Within PET-MAD-S 1.6 (machine-learned potential), Al3GaN3P in P1 is found to have a volume of 12.6 Å³/atom.
RbReO4 in I41/a (+1% (100) biaxial strain) was studied in PET-MAD-S 1.6 (machine-learned potential), where its energy relative to the unstrained cell equals 0.301 meV/atom and its mean in-plane stress, positive in tension equals 0.274 GPa.
Within TPSSh, CuNCO in P21/m (-1.5% biaxial strain in the (001) plane) is found to have a calculated band gap of 3.86 eV.
Within HSE06, InGa2AlSb4 in C2 is found to have a median energy of the optical transitions of 3.756 eV.
Within r2SCAN, TaTi2Si2C5 in P3m1 is found to have a density of 5.337 g/cm³, a mean distance to the nearest neighbour of 1.952 Å, a lattice constant a of 3.241 Å, a lattice constant c of 13.44 Å and a mean distance from the Ta site to its 4 nearest neighbours of 2.052 Å.
Within LDA, Mg2Fe3Ga in R-3m is found to have a density of states within about 0.2 eV of the Fermi level of 1.034 states/eV per atom, a spin polarisation near the Fermi level of -29.23 %, a largest spin moment on one atom of 1.734 μB, a magnetocrystalline anisotropy (positive for an easy axis) of -0.183 meV/atom, a magnetocrystalline anisotropy per volume (positive for an easy axis) of -2.203 MJ/m³ and an orbital moment of the most magnetic element of 0.048 μB.
Within PBEsol, Mg5Y in P4/mmm is found to have a volume of 23.6 Å³/atom.
Within SevenNet-l3i5 (machine-learned potential), Ni4Sn3Sb in Cm is found to have an energy relative to the Pmm2 order of -2.026 meV/atom.